Simulation summary

Formula; Symmetry; System; Method; Remark; Result
zincblende BP; -; Sb_B center; r²SCAN; -; "Bader charge of the Sb atom (defect charge +2) 0.89 e; Bader charge of the Sb atom (defect charge +1) 0.81 e; Bader charge of the Sb atom (defect charge 0) 0.74 e"
amorphous Al2O3 with 7.2 OH per nm²; -; "tricarbonyl(trimethylenemethane)ruthenium adsorbed on a full inhibitor layer of acetylacetone (enol) (bound by Hacac + OH* → C5H7O2* + H2O; 3.6 per nm²), 1.11 nm² cell"; rev-vdW-DF2//r2SCAN+rVV10; "not checked against measurements; one patch of a glass that a learned potential made; the slab has a lower form"; molecular adsorption energy (negative if bound) -0.50 eV
amorphous In-Ga-Zn oxide (In:Ga:Zn = 3:1:1); -; In atom (bonded to 5 O at 2.07 to 2.26 Å), defect-free, quenched sample 1; LAK on r2SCAN geometries; "such values missed their lab check, which had only other elements; a learned potential made the glass"; quadrupole coupling C_Q of ¹¹⁵In 181 MHz
Si; Fd-3m; (111) equi-biaxial tensile straining with free Poisson relaxation perpendicular to the plane; r²SCAN; -; strain energy (at 24% biaxial strain) 942.1 meV/atom
gas-phase dissociative electron attachment e⁻ + SiF3(NHMe) → SiF3⁻ + NHMe; -; -; ωB97M-V//ωB97X-D3(BJ); not checked against measurements; thermochemical threshold energy at 0 K 2.31 eV
the gas-phase reaction Ta(CF3)F4 → TaF4 + CF3; -; -; a collision-limit estimate on ωB97M(2)//PBE0-D3(BJ); not checked against measurements; "log10 of an upper bound on the high-pressure rate constant in s⁻¹ (200 °C) -9.9; log10 of an upper bound on the high-pressure rate constant in s⁻¹ (300 °C) -4.9; log10 of an upper bound on the high-pressure rate constant in s⁻¹ (400 °C) -1.4"
InGaZnO4 in the amorphous phase; -; "O atom (neighbours Zn at 1.95 Å (which has 4 O), Ga at 1.96 Å (5 O), Zn at 2.05 Å (5 O), In at 2.13 Å (5 O); 2.54 Å from the defect) at interstitial H (charge -1; as H on metal; nearest metals Zn at 1.7 Å, In at 1.8 Å, Ga at 2.9 Å, Zn at 3.0 Å and In at 3.2 Å)"; HSE06 ΔSCF on r2SCAN geometries; "not checked against measurements; a learned potential made the glass; usually not the lowest form at this charge; includes a lasting rearrangement of the glass; without the cell's charged background, about 0.2 eV higher per unit of positive charge"; core-level O 1s binding-energy shift (relative to its element's mean in the defect-free film) -0.61 eV
gaseous SiFClI⁻; -; singlet, anion of: chlorofluoroiodosilyl radical; ωB97X-D3(BJ); -; "Hirshfeld charge on the Si atom -0.01 e; Hirshfeld charge on the F atom -0.27 e; Hirshfeld charge on the Cl atom -0.32 e; Hirshfeld charge on the I atom -0.40 e"
an isolated pair of neutral Ar and Hg atoms; -; lowest electronic state found, relative to the separate atoms; scalar-relativistic MP2; not checked against measurements; "interaction energy (1.6 Å apart) 16.86 eV; interaction energy (1.8 Å apart) 8.584 eV; interaction energy (2 Å apart) 4.500 eV; interaction energy (2.2 Å apart) 2.384 eV; interaction energy (2.4 Å apart) 1.252 eV; interaction energy (2.6 Å apart) 0.637 eV"
monoclinic (P21/c) Hf0.5Zr0.5O2 with La on 6.25% of the cation sites and compensating vacancies on 1.56% of the O sites; -; clamped to the polar phase's (001) plane at -2% biaxial strain, in its own lowest orientation, one quasi-random Hf15Zr15La2O63 cell; r2SCAN+rVV10; not checked against measurements; "shortest edge of the pseudocubic cell 4.965 Å; middle edge of the pseudocubic cell 5.176 Å; longest edge of the pseudocubic cell 5.353 Å"
polar orthorhombic (Pca21) Hf0.5Zr0.5O2 with Sn on 6.25% of the cation sites; -; (001) film at +2% biaxial strain, one quasi-random Hf15Zr15Sn2O64 cell; PBEsol; not checked against measurements; "lattice constant a 5.353 Å; lattice constant b 5.133 Å; lattice constant c 5.007 Å"
the reaction SiBrN(CH3)2* → N(CH3)2* + SiBr* on Si-terminated C54-TiSi2(111); -; -; harmonic transition-state theory on r2SCAN+rVV10//rev-vdW-DF2; the same calculation in rev-vdW-DF2 missed its lab check on barriers; "log10 of the forward rate constant in s⁻¹ (200 °C) 6.2; log10 of the forward rate constant in s⁻¹ (300 °C) 7.3; log10 of the forward rate constant in s⁻¹ (400 °C) 8.1"
the reaction Al(CH3CH(CH2)CH3)F* → AlF* + CH3CH(CH2)CH3* on Al/Rh-terminated RhAl(110); -; -; harmonic transition-state theory on r2SCAN+rVV10//rev-vdW-DF2; the same calculation in rev-vdW-DF2 missed its lab check on barriers; "log10 of the forward rate constant in s⁻¹ (200 °C) 8.5; log10 of the forward rate constant in s⁻¹ (300 °C) 9.2; log10 of the forward rate constant in s⁻¹ (400 °C) 9.7; log10 of the backward rate constant in s⁻¹ (300 °C, per site at unit coverages) 9.5"
isolated neutral Cu–In diatomic system; -; lowest electronic state found, relative to the separated-atom limit; scalar-relativistic LDA; not checked against measurements; "interaction energy (0.3 Å apart) 8831.4 eV; interaction energy (0.35 Å apart) 5924.5 eV; interaction energy (0.4 Å apart) 4128.2 eV; interaction energy (0.45 Å apart) 2976.3 eV; interaction energy (0.5 Å apart) 2128.6 eV; interaction energy (0.6 Å apart) 1124.3 eV"
rearranged clean β-Si3N4(0001) following N → 3 Cl substitution at 0.7 sites/nm²; -; surface unit cell of 1.50 nm²; r2SCAN+rVV10; a rebuilt layer, which a real surface needn't reach; "mean Bader charge (added Cl bonded to 1 Si) -0.78 e; mean Cl-Si bond length (added Cl bonded to 1 Si) 2.028 Å"
clean NiAl(110) surface; -; "surface Ni atom (bonded to 6 Al and 4 Ni, and to S of the adsorbate; 0.1 Å above the adsorbate-free surface's top heavy atom) beside intact adsorbed H2S, surface coverage 1.08 nm⁻²"; r2SCAN ΔSCF on r2SCAN+rVV10 geometries; its lab check passed, but had no case like this; "core-level Ni 2p3/2 binding energy (from the Fermi level, calibrated to one measured line) 852.78 eV; core-level Ni 2p3/2 binding-energy shift (relative to the substrate's own line) -0.09 eV; initial-state part of the Ni 2p3/2 shift (relative to the substrate's own line) 0.05 eV; final-state (screening) part of the Ni 2p3/2 shift (relative to the substrate's own line) -0.14 eV"